| formula | space group | system | method | remark | result | experiment |
|---|---|---|---|---|---|---|
| 2H-LiNbS2 | - | conduction-band electrons | HSE06+SOC | - | largest ratio of power factor to scattering time at 300 K 18 ×10¹⁰ W/(m K² s); largest ratio of power factor to scattering time at 600 K 54 ×10¹⁰ W/(m K² s); largest ratio of power factor to scattering time at 900 K 88 ×10¹⁰ W/(m K² s) | - |
| GaV2O5 | C2/c | - | r²SCAN+U | - | square root of the a-axis mean-square displacement of Ga at 298 K 0.062 Å; root mean square displacement (RMSD) of Ga along the crystallographic b axis at 298 K 0.063 Å; root-mean-square displacement of gallium along the c axis at 298 K 0.068 Å; square root of the a-axis mean-square displacement of V at 298 K 0.067 Å; root mean square displacement (RMSD) of V along the crystallographic b axis at 298 K 0.070 Å; root-mean-square displacement of vanadium along the c axis at 298 K 0.081 Å | - |
| Y3TaO7 | C2221 | - | r²SCAN | - | average on-site IFC (Y) 215 N/m; average on-site IFC (Ta) 505 N/m; average on-site IFC (O) 199 N/m | - |
| Sr2Ni(BO3)2 | C2/m | 300 K | r²SCAN+U | - | a-axis lattice thermal conductivity of a single 100 nm grain 3.3 W m⁻¹ K⁻¹; intragrain lattice thermal conductivity along b for a grain size of 100 nm 3.4 W m⁻¹ K⁻¹; grain-interior phonon thermal conductivity parallel to c at 100 nm grain size 2.7 W m⁻¹ K⁻¹ | - |
| Mg2InSbO6 | R3 | at 300 K | r²SCAN | - | phonon frequency below which 50% of the heat is carried 71 cm^-1; phonon frequency below which 90% of the heat is carried 133 cm^-1 | - |
| Zn2GeSiN4 | I-42m | 300 K | r²SCAN | - | Λ_median of heat-carrying phonons 300 nm; v_median of heat-carrying phonons 4.4 km/s; median phonon scattering time for heat-carrying modes 72 ps | - |
| Zn2TeS | P-4m2 | 300 K | r²SCAN | - | Λ_median of heat-carrying phonons 160 nm; v_median of heat-carrying phonons 2.2 km/s; median phonon scattering time for heat-carrying modes 75 ps | - |
| BiMgO3 | R3 | - | HSE | - | high-frequency relative permittivity 4.70; index of refraction (n) 2.17; optical birefringence 0.140; sub-bandgap reflectance 0.136; electronic contribution to the polarizability 8.31 Å³ per formula unit | - |
| rocksalt tin monosulfide | Fm-3m | conduction-band electrons | r²SCAN+SOC | The undoped crystal's own electrons and holes change the coefficient by 10 μV/K or more up to 10¹⁹ per cm³ at 300 K, up to 10²⁰ at 600 K and up to 10²⁰ at 900 K, and the second set's often at heavier doping and lower temperature too. Those values hang on the gap, and on giving electrons and holes the same relaxation time. r2SCAN usually makes a gap too narrow. HSE06 gives these bands a gap of 0.15 eV | largest ratio of power factor to scattering time at 300 K 25 ×10¹⁰ W/(m K² s); largest ratio of power factor to scattering time at 600 K 45 ×10¹⁰ W/(m K² s); largest ratio of power factor to scattering time at 900 K 70 ×10¹⁰ W/(m K² s) | - |
| YAgMgTe3 | P2_1/m | - | r²SCAN+SOC | The undoped crystal's own electrons and holes change the coefficient by 10 μV/K or more up to 10¹⁸ per cm³ at 600 K and up to 10¹⁹ at 900 K, and the second set's often at heavier doping and lower temperature too. Those values, of which some even have their sign reversed, hang on the gap, and on giving electrons and holes the same relaxation time. r2SCAN usually makes a gap too narrow. HSE06 gives these bands a gap of 0.89 eV | undoped electrical conductivity over relaxation time at 300 K 1.2e-05 ×10¹⁸ per Ω m s; undoped electrical conductivity over relaxation time at 600 K 0.012 ×10¹⁸ per Ω m s; undoped electrical conductivity over relaxation time at 900 K 0.16 ×10¹⁸ per Ω m s | - |
| La4Cu4O4Se3S | P4mm | - | r²SCAN | - | constant-volume specific heat capacity at 298 K 0.319 J g⁻¹ K⁻¹ | - |
| alpha-beryllium iodide | - | - | HSE | - | high-frequency relative permittivity 3.64; index of refraction (n) 1.91; optical birefringence 0.130; sub-bandgap reflectance 0.098; electronic contribution to the polarizability 11.4 Å³ per formula unit | refractive index 1.954 (orthorhombic, at 589 nm, middle principal value) |